{"formula": "amorphous InGaZnO4", "case": "O atom (bonded to 1 In, 1 Ga and 1 Zn; to 1 In, 1 Ga and 2 Zn without the defect; 2.57 Å from the defect) at an O vacancy (charge +2; the missing O was bonded to 1 In, 1 Ga and 1 Zn; nearest metals In at 2.1 Å, Zn at 2.2 Å, Ga at 2.4 Å, Zn at 2.9 Å and Zn at 3.0 Å)", "xc": "HSE06 on r2SCAN geometries", "remark": "such values missed their lab check; a learned potential made the glass", "C_Q(¹⁷O) [MHz]": 2.40}
{"formula": "h-BN", "sg": "P63/mmc", "case": "Zr on B's site", "xc": "DD-RSH-CAM", "remark": "this method missed its lab check on levels", "emission FWHM at 300 K for hole capture in charge state 0 [eV]": 0.68}
{"formula": "the reaction 1/2 [RhCl(CO)2]2(g) + 4/3 SiH3CH3(g) → RhSi(s) + 1/3 SiHCl3(g) + 2 CO(g) + 11/6 H2(g) + 4/3 CH3(g)", "xc": "ωB97M-V with measured sublimation enthalpies and rev-vdW-DF2's formation energy of the solid", "remark": "this method missed its lab check", "ΔH(298 K) of reaction [eV]": 0.81}
{"formula": "one zinc atom on an unsupported, defect-free monolayer of 1H-MoS2", "xc": "HSE06+rVV10 on r2SCAN+rVV10 geometries", "remark": "the same calculation in r2SCAN+rVV10 missed its lab check", "E_sheet + E_free atom − E_sheet+atom at the most stable site [eV]": 0.21, "energy at the penetration transition state, referenced to the free atom [eV]": 4.79}